r2SCAN gives Am5CmN6 (space group C2/m) a formation enthalpy of -1.34 eV/atom. r2SCAN predicts that Au4 Cu5 Ga1 (space group P-1, triclinic) has an elastic tensor component C11 of 198 GPa, an elastic tensor component C12 of 117 GPa, an elastic tensor component C13 of 128 GPa, an elastic tensor component C22 of 210 GPa, an elastic tensor component C23 of 129 GPa and an elastic tensor component C33 of 200 GPa. r2SCAN gives Ba2 Ga3 Pt4 Zn1 (space group P-4m2, tetragonal) a distance between the nearest platinum and gallium atoms of 2.56 Å, a distance between the nearest platinum and zinc atoms of 2.60 Å and a distance between the nearest barium and platinum atoms of 3.42 Å. r2SCAN predicts that ordered ZrNi2In0.5Al0.5 (space group P-3m1, trigonal) has a shear modulus of elasticity of 62.9 GPa, a Young's modulus of elasticity of 166 GPa, a lateral contraction ratio ν of 0.32, a crystallographic density Dx of 7.63 g/cm³, an incompressibility K of 154 GPa and a universal anisotropy index (5G_V/GR + KV/KR − 6) of 0.05.